First-principles data

At the HSE06 level, a V_O–2H complex near the a-SiO2/a-InGaZnO4 interface in model 2 (within non-crystalline SiO2, 5.7 Å from interface no. 2) (remark: one site in one model; includes a wider rearrangement of the stack; not checked against measurements) shows an E_B (bound if positive) relative to 2 separate interstitial H atoms at 5.0 Å in a-SiO2, for E_F = E_CBM(a-InGaZnO4) of 1.24 eV.